Computed values

magnesium- and niobium-codoped HfO2, space group Pbcn (No. 60), cation-site fractions 3.12% Mg and 6.25% Nb, stress-free, Hf29Nb2MgO64 SQS supercell, one configuration by PBEsol (remark: not checked against measurements) → shortest edge of the pseudocubic cell 4.891 Å, middle edge of the pseudocubic cell 5.187 Å, longest edge of the pseudocubic cell 5.709 Å
decomposition of *(CH3)2NNH2 to *N(CH3)2 and *NH2 on CO-modified Rh(111) (CO coverage 9.9 nm⁻²), 1.01 nm² surface supercell by optB88-vdW//rev-vdW-DF2 (remark: the same calculation in rev-vdW-DF2 missed its lab check on clean surfaces' barriers; the surface itself rearranges; the layer rearranges into a higher form than its reference, and a lower one may exist; any barrier to entering the layer is left out; the saddle is mainly another motion than the bond's breaking) → energy of the transition state relative to the gas-phase reactant -0.09 eV
formation of cyclo[C(CH3)(SiI)CHCHCHCH]* and I* from cyclo[C(CH3)(SiI2)CHCHCHCH]* on the Sc/Si-terminated ScSi(010) slab (bulk axes c < a < b) by r²SCAN+rVV10//rev-vdW-DF2 (remark: the same calculation in rev-vdW-DF2 missed its lab check; a pose with a barely broken bond is lower; further bonds break past the saddle) → activation barrier from the adsorbed reactant 0.23 eV
α-cristobalite SiO2(101) with 4.9 single silanols per nm², band of the In-O stretch of O bonded to Hf and In (one mode per cell) at the reacting site after the step Hf-O-H* + InMe3 → Hf-O-InMe2* + CH4 (earlier: HfCl4 binds at O-H and loses Cl as HCl, then H2O replaces the grafted group's Cl with OH, releasing HCl (three times)), 1.6 nm² cell by r²SCAN+rVV10 (remark: such values missed their lab check in r2SCAN+rVV10; the product may have lower forms; less sure, as it couples to atoms that were held) → harmonic wavenumber 454 cm-1